{"formula": "tetragonal Zr2MnZn", "sg": "P4/mmm, #123", "xc": "r2SCAN+SOC", "density of states within about 0.4 eV of the Fermi energy [states/eV per atom]": 0.817}
{"formula": "rhombohedral MgYSc4Se8", "sg": "R3m, #160", "xc": "MS-B86bl", "density of states within about 0.4 eV of the Fermi energy [states/eV per atom]": 0.511}